Relaxed structures from a DFT study of an O vacancy holding one H in amorphous In-Ge oxide (In:Ge = 5:1)

They can include metastable forms and reference structures, such as a clean host or a free molecule. Learned potentials proposed many of the starting structures, and made any amorphous part.

A periodic cell (Ge10HIn50O94, charge +1), relaxed in r2SCAN:
155
Lattice="12.7206 0 0 0 12.7206 0 0 0 12.7206" pbc="T T T"
In 4.946 3.259 0.055
O 4.005 5.431 0.065
O 8.153 7.005 0.241
O 9.663 4.557 0.418
In 6.038 6.37 0.402
O 6.673 4.386 0.636
O 4.765 11.647 0.701
Ge 9.959 12.11 0.737
Ge 10.039 2.786 0.928
O 11.743 6.864 0.9
O 0.716 9.647 0.872
In 0.418 11.894 0.867
In 6.82 12.418 0.936
O 5.827 8.348 1.024
In 11.344 8.992 1.067
In 7.976 9.052 1.11
O 0.535 1.24 1.248
O 10.37 0.948 1.471
O 8.397 2.418 1.492
In 9.716 6.246 1.619
O 11.194 11.098 1.71
O 1.386 4.08 1.754
O 8.61 11.348 1.836
In 3.055 5.423 1.884
O 3.145 0.624 2.001
O 4.142 3.491 2.041
Ge 7.553 3.832 2.047
O 11.212 3.287 2.158
O 9.541 8.279 2.262
O 5.394 6.127 2.597
O 3.804 9.845 2.612
O 2.85 7.348 2.7
In 11.901 1.389 2.814
In 1.757 9.285 2.793
O 8.468 5.057 2.911
In 4.258 11.844 2.895
In 2.642 2.412 2.999
In 5.03 8.181 2.992
O 0.876 11.442 3.016
O 6.263 12.485 3.042
O 6.485 3.112 3.244
O 12.225 8.82 3.155
In 12.645 4.381 3.262
O 7.139 9.053 3.385
O 10.544 6.44 3.756
In 7.917 10.98 3.805
In 5.077 4.486 3.865
In 11.55 10.858 3.891
O 0.704 2.385 3.954
O 2.997 4.753 4.035
O 0.478 6.215 4.079
Ge 11.931 7.427 4.234
In 8.794 7.982 4.341
O 11.291 0.22 4.365
In 7.015 1.465 4.433
O 9.78 9.931 4.628
In 2.448 6.669 4.728
In 1.497 12.559 4.697
O 3.092 1.354 4.783
O 8.828 2.62 4.767
O 1.729 8.615 4.83
O 3.235 11.382 4.818
O 11.486 3.953 4.941
In 9.504 4.596 4.889
H 4.913 7.547 4.977
O 8.102 12.542 5.017
O 5.598 10.469 5.6
In 9.733 0.933 5.705
O 8.549 6.341 5.656
O 0.109 11.09 5.663
O 5.628 2.07 5.842
O 5.667 4.871 5.84
O 11.672 8.086 5.835
In 12.686 2.537 5.978
Ge 4.027 10.943 6.282
O 8.078 8.996 6.369
O 1.087 0.779 6.522
In 0.678 9.248 6.474
O 3.071 6.295 6.685
In 5.135 6.746 6.739
In 3.295 1.5 6.862
Ge 5.815 3.435 6.911
In 10.116 9.606 6.921
Ge 6.652 9.821 6.888
O 10.1 11.733 6.959
O 11.203 1.599 7.081
O 2.927 9.789 7.106
O 8.273 1.357 7.244
In 12.119 12.319 7.319
O 0.444 4.028 7.374
O 10.024 4.635 7.378
O 4.175 12.262 7.45
O 5.47 8.732 7.58
O 4.293 3.207 7.779
In 8.66 6.443 7.788
O 7.139 3.824 7.978
O 11.973 9.879 8.014
O 6.891 11.092 8.032
Ge 11.643 4.524 8.152
In 1.761 5.728 8.168
O 1.283 8.002 8.204
O 6.532 6.44 8.294
O 10 7.954 8.296
In 9.07 2.819 8.429
In 8.591 12.395 8.383
O 2.363 1.649 8.747
O 12.409 6.006 8.683
Ge 2.695 9 8.71
In 11.927 7.975 9.163
O 3.717 7.706 9.285
In 5.188 11.929 9.348
O 12.455 12.383 9.406
O 11.057 3.485 9.461
In 5.86 8.127 9.628
O 9.438 10.852 9.573
O 9.55 1.087 9.706
O 2.677 4.974 9.831
O 2.225 10.264 9.785
In 3.467 2.988 9.869
In 6.694 4.862 9.907
O 8.679 5.851 9.934
In 1.739 0.117 10.091
O 7.036 12.638 10.053
O 7.736 8.708 10.205
O 8.2 3.365 10.415
O 5.398 10.123 10.387
In 11.287 10.852 10.376
O 3.841 0.231 10.521
In 11.405 1.316 10.56
O 5.289 3.523 10.688
In 7.779 10.703 10.811
O 12.327 9.173 10.855
O 0.609 1.7 11.037
O 5.651 6.502 10.993
O 11.042 6.566 10.987
In 10.02 4.472 11.072
In 3.326 6.525 11.148
In 9.144 7.598 11.141
In 7.834 1.506 11.234
O 1.19 7.032 11.596
In 1.563 9.407 11.675
O 10.307 2.435 11.957
O 12.448 4.498 12.011
O 3.039 2.456 12.114
Ge 12.437 6.234 12.091
O 3.378 8.5 12.07
O 1.829 11.767 12.053
O 11.291 12.12 12.093
O 8.607 12.555 12.324
O 9.772 9.315 12.352
In 4.91 9.798 12.476
In 3.527 0.389 12.614
O 6.129 1.41 12.617
In 0.97 2.913 12.68
O 6.957 10.451 12.672

A periodic cell (Ge10HIn50O94, charge +1), relaxed in HSE06:
155
Lattice="12.7206 0 0 0 12.7206 0 0 0 12.7206" pbc="T T T"
In 4.936 3.254 0.059
O 3.992 5.455 0.072
O 8.146 7.006 0.241
O 9.675 4.567 0.423
In 6.032 6.376 0.393
O 6.654 4.395 0.641
O 4.758 11.627 0.687
Ge 9.946 12.135 0.756
Ge 10.047 2.801 0.939
O 11.732 6.88 0.887
O 0.708 9.645 0.866
In 0.41 11.887 0.89
In 6.807 12.408 0.917
O 5.833 8.358 1.003
In 11.338 8.994 1.091
In 7.988 9.056 1.087
O 0.535 1.226 1.265
O 10.37 0.965 1.488
O 8.409 2.448 1.497
In 9.718 6.255 1.614
O 11.197 11.111 1.716
O 1.404 4.053 1.788
O 8.618 11.323 1.817
In 3.049 5.414 1.887
O 3.179 0.631 2.017
O 4.145 3.498 2.043
Ge 7.556 3.853 2.038
O 11.224 3.292 2.165
O 9.521 8.273 2.266
O 5.425 6.152 2.594
O 3.804 9.845 2.648
O 2.859 7.345 2.689
In 11.906 1.399 2.819
In 1.764 9.278 2.784
O 8.476 5.067 2.901
In 4.274 11.835 2.889
In 2.66 2.412 3.019
In 5.037 8.188 2.966
O 0.891 11.438 3.027
O 6.271 12.47 3.012
O 12.235 8.819 3.149
O 6.499 3.141 3.245
In 12.655 4.373 3.277
O 7.14 9.07 3.386
O 10.565 6.437 3.729
In 7.932 10.986 3.78
In 5.099 4.521 3.854
In 11.566 10.871 3.888
O 0.703 2.388 3.968
O 3.034 4.781 4.029
O 0.493 6.216 4.061
Ge 11.942 7.42 4.212
In 8.786 7.994 4.331
O 11.297 0.223 4.354
In 7.048 1.494 4.415
O 9.8 9.932 4.611
In 2.46 6.677 4.718
In 1.506 12.557 4.711
O 3.059 1.383 4.817
O 8.847 2.636 4.786
O 1.747 8.617 4.817
O 3.262 11.422 4.834
In 9.519 4.606 4.871
O 8.14 12.571 4.946
O 11.497 3.966 4.951
H 4.907 7.513 4.983
O 8.588 6.354 5.646
O 5.6 10.478 5.637
In 9.744 0.933 5.706
O 0.117 11.099 5.66
O 5.673 2.051 5.829
O 5.655 4.849 5.846
O 11.695 8.081 5.804
In 12.683 2.536 5.986
O 8.085 9.027 6.34
Ge 4.034 10.957 6.296
In 0.685 9.249 6.442
O 1.085 0.773 6.538
O 3.06 6.287 6.68
In 5.125 6.723 6.737
In 3.252 1.482 6.893
Ge 5.804 3.405 6.9
In 10.127 9.604 6.874
Ge 6.66 9.815 6.899
O 10.098 11.722 6.973
O 11.221 1.569 7.063
O 2.945 9.803 7.12
O 8.31 1.343 7.253
In 12.117 12.303 7.333
O 0.415 4.027 7.389
O 10.009 4.632 7.399
O 4.18 12.269 7.465
O 5.503 8.698 7.574
O 4.284 3.164 7.76
In 8.667 6.443 7.784
O 7.101 3.778 7.999
O 11.979 9.869 7.953
O 6.908 11.071 8.053
Ge 11.624 4.533 8.168
In 1.74 5.736 8.155
O 1.288 8.005 8.174
O 6.539 6.412 8.275
O 10.002 7.959 8.253
In 9.045 2.82 8.444
In 8.603 12.392 8.395
O 12.395 6.024 8.666
Ge 2.688 8.994 8.706
O 2.369 1.651 8.793
In 11.923 8.002 9.106
O 3.719 7.715 9.285
In 5.172 11.933 9.357
O 12.434 12.367 9.426
O 11.038 3.5 9.472
In 5.866 8.095 9.612
O 9.422 10.875 9.618
O 9.538 1.098 9.721
O 2.676 5.003 9.809
O 2.211 10.228 9.799
In 3.455 3.027 9.862
In 6.686 4.852 9.899
O 8.666 5.84 9.931
O 7.019 12.633 10.049
In 1.709 0.14 10.13
O 7.741 8.665 10.197
O 8.18 3.351 10.429
O 5.426 10.11 10.368
In 11.255 10.856 10.428
O 3.808 0.162 10.544
In 11.381 1.313 10.582
O 5.261 3.547 10.695
In 7.713 10.663 10.749
O 12.311 9.174 10.802
O 5.646 6.495 10.986
O 11.024 6.519 10.999
O 0.574 1.697 11.061
In 9.988 4.466 11.077
In 7.803 1.493 11.232
In 3.316 6.538 11.15
In 9.147 7.576 11.154
O 1.176 7.049 11.594
In 1.539 9.383 11.67
O 10.338 2.465 11.976
O 12.517 4.511 12.05
O 3.035 2.439 12.117
Ge 12.431 6.235 12.09
O 3.373 8.517 12.056
O 1.798 11.781 12.073
O 11.256 12.126 12.113
O 9.794 9.272 12.363
In 4.917 9.793 12.45
O 8.588 12.615 12.374
In 3.51 0.372 12.625
O 6.113 1.412 12.615
O 6.971 10.452 12.642
In 0.976 2.898 12.701

A periodic cell (Ge10HIn50O94, net moment 1 μB), relaxed in r2SCAN:
155
Lattice="12.7206 0 0 0 12.7206 0 0 0 12.7206" pbc="T T T"
O 4.004 5.411 0.039
In 4.912 3.26 0.052
O 8.179 7.055 0.155
In 6.046 6.385 0.309
O 9.675 4.573 0.412
O 6.68 4.41 0.523
O 4.754 11.509 0.769
Ge 9.918 12.128 0.792
Ge 10.062 2.79 0.93
O 11.844 6.842 0.932
O 0.739 9.615 0.924
In 6.791 12.344 0.924
O 5.822 8.335 0.968
In 11.392 9 0.98
In 0.447 11.905 0.976
In 8.038 9.069 1.068
O 0.576 1.248 1.347
O 8.394 2.465 1.416
O 10.359 0.96 1.54
In 9.752 6.298 1.558
O 1.405 4.105 1.736
O 11.213 11.111 1.738
O 8.59 11.241 1.799
Ge 7.596 3.923 1.942
In 3.113 5.399 1.896
O 3.181 0.546 2.011
O 4.126 3.419 2.052
O 9.708 8.328 2.114
O 11.217 3.314 2.172
O 5.322 6.041 2.551
O 2.792 7.331 2.716
O 8.482 5.141 2.841
In 1.778 9.256 2.777
In 11.893 1.427 2.865
O 3.872 9.764 2.899
In 2.627 2.316 2.999
In 5.172 8.111 2.97
In 4.287 11.821 3.018
O 6.268 12.498 3.005
O 6.553 3.164 3.121
O 0.915 11.355 3.069
O 7.263 8.829 3.234
In 12.707 4.394 3.26
O 12.334 8.824 3.295
O 10.522 6.494 3.765
In 5.083 4.364 3.886
In 11.478 10.834 3.943
In 7.821 10.928 3.85
O 0.717 2.451 3.963
O 3.014 4.72 4.044
O 0.527 6.242 4.097
In 7.139 1.525 4.278
Ge 11.94 7.398 4.273
O 11.475 0.229 4.448
In 8.869 8.007 4.421
O 9.681 9.946 4.545
O 8.431 12.714 4.564
O 8.918 2.703 4.734
In 2.497 6.629 4.712
O 3.014 1.273 4.794
In 1.466 12.447 4.787
In 9.559 4.644 4.874
H 4.907 7.443 4.893
O 3.282 11.391 4.917
O 11.552 4.021 4.96
O 2.031 8.78 4.994
O 6.24 10.49 5.211
O 5.685 2.237 5.558
Ge 3.5 9.81 5.631
In 9.793 0.997 5.689
O 8.561 6.324 5.675
O 0.033 11.006 5.739
O 5.619 4.883 5.851
O 11.741 7.9 5.92
In 0.014 2.524 5.981
O 1.038 0.723 6.572
O 8.181 8.836 6.611
In 0.496 9.195 6.619
O 3.037 6.375 6.693
In 5.139 6.745 6.682
Ge 6.7 9.853 6.738
In 3.311 1.252 6.915
Ge 5.804 3.392 6.855
O 10.056 11.761 6.993
O 11.206 1.644 7.103
O 8.249 1.403 7.154
O 2.6 9.934 7.227
O 0.446 4.005 7.392
O 10.015 4.638 7.386
O 5.405 8.799 7.356
O 4.367 12.331 7.437
In 12.075 12.325 7.384
In 9.852 9.714 7.59
O 4.323 3.036 7.733
In 8.647 6.48 7.788
O 7.1 3.817 7.959
O 7.022 10.965 8.037
Ge 11.627 4.48 8.158
In 1.734 5.699 8.161
O 11.877 9.789 8.196
O 6.502 6.471 8.253
O 1.219 7.945 8.321
In 9.034 2.835 8.42
In 8.502 12.481 8.351
O 12.394 5.942 8.725
O 9.975 7.867 8.69
O 2.285 1.615 8.789
Ge 2.599 9.027 8.752
O 3.694 7.761 9.247
In 5.082 11.973 9.245
In 11.992 7.878 9.373
O 11.021 3.45 9.464
In 5.796 8.149 9.49
O 9.414 10.822 9.503
O 12.375 12.307 9.482
O 9.49 1.085 9.694
In 3.472 2.92 9.836
O 2.751 4.952 9.762
In 6.652 4.848 9.879
O 8.628 5.795 9.921
O 2.19 10.281 9.858
O 6.976 12.644 10.009
O 7.665 8.664 10.109
In 1.697 0.086 10.155
O 5.368 10.141 10.3
O 8.157 3.333 10.424
O 3.793 0.19 10.588
In 11.351 1.255 10.582
In 7.613 10.659 10.614
In 11.175 10.76 10.563
O 5.28 3.483 10.674
O 5.606 6.519 10.918
In 9.152 7.61 11.004
O 12.369 9.165 11.003
O 0.549 1.623 11.113
In 9.985 4.449 11.066
In 3.318 6.503 11.112
O 11.047 6.508 11.056
In 7.726 1.496 11.244
O 1.184 6.975 11.511
In 1.605 9.463 11.738
O 10.346 2.448 11.969
O 12.482 4.442 12.016
O 3.028 2.434 12.122
Ge 12.477 6.167 12.124
O 3.38 8.47 12.073
O 1.811 11.735 12.14
O 11.212 12.151 12.139
O 9.873 9.358 12.161
In 4.945 9.762 12.389
O 8.558 12.662 12.407
O 5.995 1.341 12.623
O 6.993 10.418 12.556
In 3.613 0.354 12.653
In 0.991 2.877 12.698

A periodic cell (Ge10HIn50O94, net moment 1 μB), relaxed in HSE06:
155
Lattice="12.7206 0 0 0 12.7206 0 0 0 12.7206" pbc="T T T"
O 3.997 5.43 0.042
In 4.9 3.263 0.054
O 8.174 7.063 0.14
In 6.043 6.392 0.292
O 9.681 4.584 0.415
O 6.659 4.42 0.554
O 4.755 11.496 0.751
Ge 9.909 12.151 0.797
Ge 10.061 2.806 0.94
O 11.831 6.85 0.91
O 5.832 8.341 0.948
O 0.742 9.605 0.927
In 6.78 12.341 0.912
In 11.396 9.004 0.967
In 8.048 9.075 1.047
In 0.474 11.888 1.024
O 0.581 1.227 1.356
O 10.367 0.976 1.535
O 8.408 2.498 1.462
In 9.747 6.315 1.543
O 1.419 4.087 1.749
O 11.233 11.13 1.717
O 8.606 11.235 1.78
In 3.1 5.397 1.889
O 3.208 0.541 2.028
Ge 7.595 3.946 1.959
O 4.127 3.426 2.058
O 9.716 8.337 2.068
O 11.241 3.31 2.159
O 5.321 6.077 2.545
O 2.763 7.316 2.71
O 8.492 5.163 2.835
In 1.78 9.234 2.772
In 11.902 1.429 2.86
O 3.875 9.745 2.901
In 2.656 2.308 3.026
In 5.207 8.132 2.956
In 4.304 11.794 3.006
O 6.274 12.475 2.981
O 0.934 11.345 3.095
O 6.558 3.205 3.156
O 7.283 8.825 3.221
In 12.719 4.382 3.256
O 12.346 8.829 3.297
O 10.506 6.542 3.771
In 7.843 10.946 3.837
In 5.09 4.426 3.868
In 11.496 10.84 3.938
O 0.725 2.451 3.963
O 3.032 4.738 4.036
O 0.517 6.235 4.082
In 7.152 1.559 4.289
Ge 11.947 7.404 4.264
O 11.46 0.226 4.422
In 8.875 8.024 4.434
O 9.692 9.956 4.49
O 8.42 0.019 4.557
In 2.484 6.628 4.7
O 2.998 1.276 4.824
O 8.921 2.723 4.757
In 1.489 12.433 4.815
O 11.554 4.026 4.941
In 9.569 4.657 4.879
H 4.894 7.431 4.897
O 3.3 11.375 4.907
O 2.036 8.778 4.99
O 6.288 10.479 5.202
O 5.716 2.195 5.601
Ge 3.489 9.793 5.62
In 9.792 0.999 5.681
O 8.584 6.333 5.684
O 5.609 4.869 5.849
O 0.037 11.02 5.755
O 11.777 7.901 5.908
In 0.015 2.531 5.972
O 1.039 0.731 6.579
O 8.221 8.855 6.599
In 0.49 9.206 6.622
O 3.025 6.362 6.678
In 5.125 6.731 6.683
Ge 6.729 9.846 6.73
In 3.303 1.253 6.942
Ge 5.791 3.383 6.854
O 10.066 11.754 7.015
O 11.218 1.634 7.065
O 8.286 1.402 7.171
O 2.611 9.906 7.22
O 5.447 8.78 7.338
O 0.42 4.003 7.392
O 10.009 4.637 7.39
In 12.073 12.348 7.393
O 4.356 12.348 7.474
In 9.848 9.719 7.632
O 4.303 3.046 7.72
In 8.651 6.472 7.792
O 7.071 3.79 7.975
O 7.056 10.953 8.027
In 1.716 5.706 8.145
Ge 11.612 4.482 8.165
O 6.502 6.454 8.238
O 11.867 9.752 8.193
O 1.221 7.941 8.313
In 9.021 2.838 8.438
In 8.51 12.481 8.355
O 12.387 5.948 8.703
O 9.965 7.855 8.705
Ge 2.597 9.014 8.75
O 2.307 1.622 8.828
O 3.702 7.76 9.234
In 5.056 11.971 9.27
In 11.991 7.872 9.366
O 10.991 3.466 9.463
In 5.798 8.127 9.473
O 9.409 10.818 9.517
O 12.367 12.3 9.489
O 9.478 1.086 9.706
O 2.737 4.982 9.745
In 3.458 2.973 9.823
In 6.644 4.841 9.873
O 8.615 5.778 9.923
O 2.194 10.257 9.855
O 6.964 12.625 10.003
O 7.656 8.636 10.104
In 1.672 0.117 10.188
O 5.377 10.126 10.284
O 8.132 3.317 10.431
O 3.757 0.121 10.622
In 11.315 1.212 10.636
In 7.585 10.629 10.57
In 11.162 10.735 10.58
O 5.25 3.511 10.68
O 5.599 6.512 10.909
O 11.049 6.48 11.048
In 9.155 7.596 10.993
O 12.387 9.164 10.977
O 0.51 1.62 11.134
In 9.959 4.44 11.071
In 3.308 6.515 11.115
In 7.693 1.48 11.231
O 1.184 6.968 11.521
In 1.605 9.477 11.735
O 10.347 2.47 11.98
O 12.522 4.443 12.042
O 3.022 2.422 12.127
Ge 12.476 6.161 12.119
O 3.381 8.489 12.05
O 9.904 9.332 12.127
O 11.141 12.151 12.112
O 1.78 11.734 12.159
In 4.958 9.759 12.369
O 8.53 0.005 12.458
O 7.011 10.423 12.53
O 5.973 1.346 12.616
In 3.609 0.35 12.667
In 0.992 2.862 12.713

A periodic cell (Ge10HIn50O94, charge -1), relaxed in r2SCAN:
155
Lattice="12.7206 0 0 0 12.7206 0 0 0 12.7206" pbc="T T T"
O 6.984 10.417 0.042
In 4.894 3.29 0.068
O 3.965 5.431 0.078
O 8.124 7.055 0.256
O 9.654 4.606 0.446
In 6.009 6.372 0.418
O 6.633 4.399 0.644
O 4.781 11.697 0.659
O 11.774 6.911 0.817
O 0.657 9.723 0.78
In 0.41 11.966 0.851
Ge 9.908 12.164 0.855
Ge 10.018 2.832 0.978
O 5.74 8.338 1.018
In 11.331 9.02 1.047
In 6.807 12.43 1.024
O 0.46 1.299 1.274
In 7.885 9.004 1.266
O 8.344 2.462 1.435
O 10.309 0.998 1.587
In 9.724 6.297 1.664
O 11.189 11.145 1.73
O 1.277 4.073 1.783
O 3.054 0.642 1.934
In 2.928 5.398 1.859
O 8.591 11.361 1.94
O 4.074 3.493 2.046
Ge 7.505 3.85 2.063
O 9.64 8.345 2.127
O 11.112 3.346 2.271
O 3.667 9.932 2.39
O 2.688 7.358 2.492
O 5.427 6.153 2.622
In 1.674 9.29 2.681
In 11.868 1.474 2.877
O 8.41 5.078 2.94
In 4.773 8.197 2.879
In 4.184 11.887 2.853
In 2.558 2.405 2.974
O 0.883 11.486 2.983
O 6.105 12.656 3.009
O 12.253 8.772 3.105
O 6.459 3.108 3.259
In 12.56 4.489 3.354
O 7.08 9.008 3.352
O 10.845 6.119 3.504
In 5.035 4.486 3.846
In 11.659 10.908 3.86
O 0.69 2.43 4.001
O 2.996 4.854 4.006
In 8.213 10.691 3.963
O 0.559 6.238 4.25
Ge 11.909 7.377 4.17
O 11.376 0.267 4.433
In 6.983 1.366 4.377
H 4.292 7.888 4.628
O 10.031 9.988 4.643
O 8.82 2.504 4.725
In 2.55 6.798 4.696
O 1.76 8.717 4.733
In 1.473 12.578 4.713
O 3.063 1.376 4.776
In 9.512 4.475 4.819
O 3.219 11.399 4.776
In 7.326 7.449 4.871
O 8.107 12.442 4.935
O 11.472 3.877 5.047
O 5.546 10.472 5.624
In 9.71 0.824 5.729
O 0.166 11.1 5.664
O 5.664 4.664 5.842
O 8.763 6.183 5.756
O 11.679 7.999 5.782
O 5.687 1.854 5.922
In 12.654 2.454 6.042
O 8.015 9.208 6.176
Ge 3.974 10.942 6.253
In 0.689 9.203 6.385
O 1.091 0.733 6.577
O 3.206 6.325 6.666
In 5.307 6.665 6.687
In 10.155 9.489 6.72
In 3.243 1.46 6.881
Ge 5.857 3.262 6.93
Ge 6.599 9.881 6.925
O 2.932 9.732 7.043
O 10.059 11.655 6.997
O 11.182 1.494 7.148
O 8.295 1.308 7.276
O 0.503 3.954 7.418
In 12.085 12.183 7.396
O 10.081 4.531 7.512
O 4.091 12.227 7.463
O 5.508 8.734 7.652
O 4.328 3.077 7.809
In 8.762 6.296 7.877
O 11.986 9.816 7.858
O 7.148 3.728 8.023
In 1.832 5.734 8.105
O 1.319 7.978 8.148
O 6.846 11.15 8.059
Ge 11.726 4.454 8.232
O 9.977 7.948 8.229
O 6.606 6.381 8.362
In 8.605 12.363 8.436
In 9.114 2.758 8.475
O 12.463 5.991 8.649
Ge 2.719 8.984 8.663
O 2.292 1.658 8.764
In 11.931 7.982 9.065
O 3.724 7.707 9.303
In 5.149 11.918 9.352
O 11.152 3.422 9.55
O 12.383 12.263 9.498
In 5.871 8.084 9.651
O 2.328 10.294 9.72
O 9.369 10.877 9.673
O 9.503 1.078 9.792
O 2.719 4.968 9.787
In 3.458 2.958 9.871
In 6.715 4.82 9.938
O 8.72 5.814 10.015
In 1.686 0.097 10.075
O 6.981 12.635 10.108
O 7.731 8.674 10.245
O 5.444 10.134 10.432
O 3.817 0.28 10.482
O 8.229 3.346 10.488
In 11.372 1.226 10.624
O 5.293 3.487 10.7
O 12.447 9.193 10.692
In 11.118 10.728 10.656
O 11.078 6.609 10.91
In 7.688 10.672 10.852
O 5.635 6.468 11.014
O 0.582 1.648 11.073
In 10.094 4.453 11.114
In 3.32 6.526 11.137
In 9.171 7.603 11.175
In 7.715 1.51 11.273
O 1.231 7.051 11.541
In 1.593 9.465 11.617
O 12.463 4.553 11.963
Ge 12.462 6.294 12.031
O 3.378 8.53 12.04
O 1.837 11.788 12.037
O 2.991 2.5 12.104
O 10.469 2.485 12.054
O 9.973 9.401 12.127
O 11.232 12.199 12.172
O 8.554 12.633 12.443
In 4.885 9.829 12.507
In 3.556 0.44 12.572
O 6.025 1.416 12.653
In 0.899 2.928 12.668

A periodic cell (Ge10HIn50O94, charge -1), relaxed in HSE06:
155
Lattice="12.7206 0 0 0 12.7206 0 0 0 12.7206" pbc="T T T"
O 6.999 10.404 0.037
In 4.895 3.275 0.071
O 3.953 5.442 0.079
O 8.112 7.055 0.262
O 9.67 4.616 0.441
In 5.999 6.371 0.411
O 4.781 11.684 0.646
O 6.62 4.402 0.652
O 11.771 6.918 0.802
O 0.65 9.722 0.775
In 0.396 11.957 0.864
Ge 9.904 12.178 0.866
Ge 10.025 2.846 0.977
O 5.731 8.339 1.018
In 11.33 9.019 1.05
In 6.801 12.427 1.01
O 0.467 1.282 1.282
In 7.87 8.988 1.275
O 8.364 2.487 1.456
O 10.323 1.011 1.577
In 9.736 6.302 1.661
O 11.19 11.151 1.731
O 1.294 4.059 1.805
O 3.076 0.643 1.949
In 2.928 5.388 1.86
O 8.596 11.37 1.934
O 4.073 3.488 2.048
Ge 7.511 3.866 2.059
O 9.638 8.345 2.101
O 11.143 3.345 2.246
O 3.655 9.936 2.414
O 2.68 7.353 2.48
O 5.433 6.159 2.609
In 1.671 9.286 2.677
In 4.195 11.88 2.849
In 11.877 1.48 2.872
O 8.428 5.083 2.928
In 4.737 8.18 2.855
In 2.569 2.4 2.99
O 0.887 11.49 2.997
O 6.098 12.677 2.982
O 12.264 8.774 3.097
O 6.472 3.135 3.262
In 12.56 4.488 3.354
O 7.12 9.012 3.363
O 10.862 6.132 3.488
In 5.05 4.506 3.837
In 8.249 10.696 3.945
In 11.673 10.928 3.861
O 0.685 2.442 4.002
O 3.025 4.881 3.997
O 0.567 6.234 4.237
Ge 11.928 7.378 4.155
O 11.366 0.274 4.413
In 6.995 1.374 4.352
H 4.295 7.899 4.607
O 10.053 10.009 4.644
O 8.817 2.51 4.739
In 2.551 6.801 4.691
O 1.763 8.713 4.729
In 1.487 12.574 4.73
O 3.034 1.397 4.806
In 9.501 4.475 4.815
O 3.247 11.43 4.795
In 7.317 7.474 4.893
O 8.127 12.454 4.888
O 11.457 3.883 5.032
In 9.706 0.823 5.725
O 5.552 10.472 5.658
O 0.173 11.117 5.672
O 5.634 4.651 5.845
O 8.739 6.167 5.756
O 11.695 8.008 5.757
O 5.724 1.85 5.901
In 12.643 2.465 6.032
O 8.024 9.215 6.186
Ge 3.987 10.953 6.27
In 0.691 9.213 6.368
O 1.087 0.747 6.582
O 3.206 6.33 6.659
In 5.312 6.651 6.682
In 10.166 9.492 6.705
In 3.208 1.447 6.909
Ge 5.845 3.245 6.914
Ge 6.61 9.878 6.942
O 10.062 11.648 7.011
O 11.191 1.479 7.114
O 2.946 9.75 7.06
O 8.322 1.295 7.289
O 0.473 3.961 7.414
In 12.08 12.194 7.401
O 10.07 4.53 7.536
O 4.104 12.234 7.478
O 5.537 8.72 7.663
O 4.324 3.035 7.795
O 11.99 9.805 7.83
In 8.76 6.298 7.875
O 7.118 3.701 8.024
In 1.822 5.749 8.09
O 1.326 7.98 8.12
O 6.858 11.143 8.074
Ge 11.714 4.463 8.247
O 9.987 7.939 8.197
O 6.605 6.362 8.356
In 8.616 12.358 8.447
In 9.091 2.762 8.481
O 12.46 6.001 8.637
Ge 2.715 8.978 8.662
O 2.303 1.661 8.806
In 11.931 7.991 9.032
O 3.725 7.716 9.308
In 5.154 11.918 9.369
O 12.379 12.27 9.499
O 11.145 3.442 9.563
In 5.879 8.066 9.648
O 2.308 10.259 9.734
O 9.365 10.894 9.705
O 9.506 1.088 9.791
O 2.716 4.994 9.764
In 3.449 2.998 9.864
In 6.703 4.813 9.926
O 8.702 5.811 10.012
In 1.665 0.119 10.107
O 6.983 12.622 10.117
O 7.738 8.651 10.247
O 5.458 10.122 10.43
O 3.793 0.21 10.505
O 8.205 3.335 10.478
In 11.355 1.217 10.651
O 5.263 3.519 10.705
O 12.438 9.189 10.655
In 11.11 10.716 10.675
In 7.672 10.646 10.837
O 11.06 6.559 10.925
O 5.63 6.469 11.014
O 0.553 1.648 11.097
In 10.059 4.45 11.108
In 3.31 6.537 11.141
In 9.169 7.586 11.192
In 7.727 1.495 11.271
O 1.218 7.052 11.537
In 1.573 9.444 11.613
O 10.437 2.494 12.048
O 12.515 4.546 11.995
Ge 12.457 6.279 12.031
O 3.37 8.543 12.04
O 2.997 2.479 12.104
O 10.004 9.367 12.114
O 1.807 11.796 12.053
O 11.212 12.189 12.176
In 4.892 9.824 12.49
O 8.55 12.652 12.466
In 3.529 0.415 12.582
O 6.049 1.426 12.645
In 0.916 2.916 12.688
